compound & space group & system & theory & remark & result \\
\hline
bilayer of a-HfO2 on top of a-In3GaZn2O8 & - & Hf atom (bonded to 7 O at 2.03 to 2.22 Å; 2.1 Å from the defect's centre; 6.1 Å into the amorphous HfO2 from the other interface) at an O vacancy (charge +2; 4.4 Å into the amorphous HfO2 from the interface) in a stack & PBEsol ΔSCF on HSE06 geometries & atoms' shifts narrowly missed their lab check; one small model of the interface; includes a wider rearrangement of the stack; atoms move off their sites; the defect has rebonded away from its first site; the frozen core made Hf's shifts 21% too large in test molecules & Hf 4f core-level shift relative to the same atom in the defect-free structure 0.35 eV; initial-state Hf 4f binding energy shift relative to the same atom in the defect-free structure 0.36 eV; screening part of the defect-induced Hf 4f core-level shift (same atom, with vs. without the defect) -0.01 eV \\
o-Hf0.5Zr0.5O2(100) on a-SiO2 & - & Hf atom (bonded to 6 O at 2.08 to 2.19 Å; 2.2 Å from the defect's centre; 3.5 Å into the orthorhombic Hf0.5Zr0.5O2 from the interface) at an O vacancy (charge +1; spin moment 1 μB; 4.5 Å into the orthorhombic Hf0.5Zr0.5O2 from the interface) in a stack & r2SCAN ΔSCF on HSE06 geometries & atoms' shifts narrowly missed their lab check; one small model of the interface; the alloy is an ordered stand-in; the mean of any spin-split line; includes a move of the unpaired electrons, which photoemission may not show; the frozen core made Hf's shifts 21% too large in test molecules & Hf 4f core-level shift relative to the same atom in the defect-free structure -0.17 eV \\
HfO2/SiO2/Si(110) & - & Hf atom (bonded to 6 O at 1.95 to 2.33 Å; 3.3 Å from the defect's centre; 3.3 Å into the amorphous HfO2 from the SiO2/HfO2 interface nearest the channel's lower face) at an O vacancy (charge 0; 4.8 Å into the amorphous HfO2 from the SiO2/HfO2 interface nearest the channel's upper face) in a stack & r2SCAN ΔSCF on HSE06 geometries & atoms' shifts narrowly missed their lab check; one small model of the interface; without the defect, a final state kept from drawing electrons into an empty level; a final state kept from drawing electrons into an empty level; the frozen core made Hf's shifts 21% too large in test molecules & Hf 4f core-level shift relative to the same atom in the defect-free structure -0.14 eV \\
hafnon (hafnium silicate) & - & v_O-v_O complex, charge -2, atom: Hf with 5 O at 2.12 to 2.51 Å and 2 Si at 2.65 to 2.75 Å, 1.6 Å from the defect & r2SCAN ΔSCF & such values missed their lab check, which had only other elements; the frozen core may make Hf's shifts 10 to 20% too large & Hf 4f core-level shift (CLS) referenced to the ideal bulk crystal -2.86 eV; Hf 4f initial-state CLS vs. defect-free bulk -1.94 eV; core-hole screening component of the hafnium 4f XPS chemical shift vs. the defect-free crystal -0.92 eV \\
monoclinic hafnium oxide & P21/c & La_Hf-S_O complex, charge +1, on the O site with 3 Hf at 2.04 to 2.14 Å, atom: Hf with 6 O at 2.03 to 2.26 Å and 1 S at 2.52 Å, 2.3 Å from the defect & PBEsol ΔSCF on r2SCAN geometries & such values missed their lab check, which had only other elements; the frozen core may make Hf's shifts 10 to 20% too large & Hf 4f core-level shift (CLS) referenced to the ideal bulk crystal 0.19 eV \\
amorphous HfO2 film on a monolayer of WSe2 & - & Hf atom (bonded to 6 O at 1.94 to 2.55 Å; 1.9 Å from the defect's centre; 2.4 Å into the amorphous HfO2 from the interface) at an O vacancy (charge 0; 4.2 Å into the amorphous HfO2 from the interface) in a stack & r2SCAN ΔSCF on HSE06+D3(BJ) geometries & atoms' shifts narrowly missed their lab check; one small model of the interface; the frozen core made Hf's shifts 21% too large in test molecules & Hf 4f core-level shift relative to the same atom in the defect-free structure -0.52 eV \\
(001)-oriented monoclinic HfO2 between (001)-oriented Ti3AlC electrodes & - & Hf atom (bonded to 1 H at 2.01 Å and 5 O at 2.04 to 2.37 Å; bonded to the added H; 2.9 Å into the monoclinic HfO2(001) from the electrode's outer plane) at H on O's site (1.6 Å into the monoclinic HfO2(001) from the electrode's outer plane) in a stack & PBEsol ΔSCF on r2SCAN geometries & atoms' shifts narrowly missed their lab check; one small model of the interface; the stack's own moments are left out; without the defect, a final state screened by an electron from the metal, up to 1 eV under the poorly screened one; a final state screened by an electron from the metal, up to 1 eV under the poorly screened one; the frozen core made Hf's shifts 21% too large in test molecules & Hf 4f core-level shift relative to the same atom in the defect-free structure -0.50 eV; initial-state Hf 4f binding energy shift relative to the same atom in the defect-free structure -0.06 eV; screening part of the defect-induced Hf 4f core-level shift (same atom, with vs. without the defect) -0.44 eV \\
bilayer of a-HfO2 on top of a-InGa3Zn2O8 & - & Hf atom (bonded to 6 O at 2.01 to 2.25 Å and 1 F at 2.20 Å; bonded to the added F; 0.2 Å into the amorphous HfO2 from the interface) at an O vacancy with added 2 F (charge +2; 1.5 Å into the amorphous HfO2 from the interface) in a stack & PBEsol ΔSCF on HSE06 geometries & atoms' shifts narrowly missed their lab check; one small model of the interface; includes a wider rearrangement of the stack; the frozen core made Hf's shifts 21% too large in test molecules & Hf 4f binding energy shift relative to the average inside the defect-free amorphous HfO2 -0.10 eV; Hf 4f initial-state shift with respect to the average binding energy in the interior of the amorphous HfO2 without the defect -0.17 eV; final-state shift ΔEFS(Hf 4f) vs. the mean line inside a-HfO2 without the defect 0.07 eV \\
Pt/a-HfO2/Pt junction with (111)-oriented electrodes & - & Hf atom (bonded to 5 O at 2.03 to 2.12 Å and 2 Pt at 2.95 to 3.15 Å; 4.2 Å from the defect's centre; 2.7 Å into the amorphous HfO2 from the electrode's outer plane) at H on O's site (1.9 Å into the amorphous HfO2 from the electrode's outer plane) in a stack & LAK ΔSCF on r2SCAN geometries & atoms' shifts narrowly missed their lab check; one small model of the interface; the stack has a lower, rebuilt form; includes a wider rearrangement of the stack; atoms move off their sites; the shift's zero is unsure by a few tenths of an eV; the frozen core made Hf's shifts 21% too large in test molecules & Hf 4f core-level shift relative to the mean binding energy 3 to 5.5 Å from the metal in defect-free amorphous HfO2 -0.38 eV \\
bilayer of a-HfO2 on top of a-In2O3 & - & Hf atom (bonded to 5 O at 1.90 to 2.17 Å; 3.1 Å from the defect's centre; 2.3 Å into the amorphous HfO2 from the interface) at an O vacancy with 2 La in place of 2 Hf beside it (charge 0; 1.6 Å into the amorphous HfO2 from the interface) in a stack & r2SCAN ΔSCF on HSE06 geometries & atoms' shifts narrowly missed their lab check; one small model of the interface; includes a wider rearrangement of the stack; the frozen core made Hf's shifts 21% too large in test molecules & Hf 4f binding energy shift relative to the average inside the defect-free amorphous HfO2 -0.24 eV \\
amorphous HfO2 on amorphous InGaZnO4 & - & Hf atom (bonded to 6 O at 2.03 to 2.19 Å; 3.4 Å from the defect's centre; 0.1 Å into the amorphous InGaZnO4 from the interface) at an O vacancy with added H (charge +3; 2.7 Å into the amorphous HfO2 from the interface) in a stack & r2SCAN ΔSCF on HSE06 geometries & atoms' shifts narrowly missed their lab check; one small model of the interface; includes a wider rearrangement of the stack; atoms move off their sites; the passivant doesn't stay bonded at the defect; the frozen core made Hf's shifts 21% too large in test molecules & Hf 4f core-level shift relative to the same atom in the defect-free structure 0.38 eV \\